Computed values

G₀W₀@r2SCAN (with r2SCAN's spin-orbit coupling added) gives RbKPbSnBr2Cl4 (space group P21/m) a calculated least direct gap by G0W0 with spin-orbit coupling of 4.07 eV and a calculated excess of the least direct gap over the band gap by G0W0 with spin-orbit coupling of 0.06 eV. r2SCAN+rVV10 predicts that Sn3O2Br2 (space group Cmcm) has an energy of formation of -1.14 eV/atom. r2SCAN+rVV10 predicts that Cu6WSiSe8 (space group No. 216) has an energy of formation of -0.35 eV/atom. r²SCAN predicts that Mg3Hg2Be5F20 (space group No. 141) has an energy of formation of -3.16 eV/atom. r²SCAN predicts that BaGa2Te4 (space group No. 66) has an electronic permittivity by r2SCAN of 7.55. r²SCAN predicts that VMn3Co4 (space group No. 229) has a density of 7.88 g/cm³, an energy above competing phases of -10 meV/atom, a cohesive energy of 4.35 eV/atom and a states at Fermi level of 0.30 per eV per atom. r²SCAN predicts that AcZrO2N (space group No. 62) has an energy of formation of -3.03 eV/atom. r2SCAN+rVV10 predicts that Al2Te2Se (space group Cc) has a volume of 29.3 Å³/atom.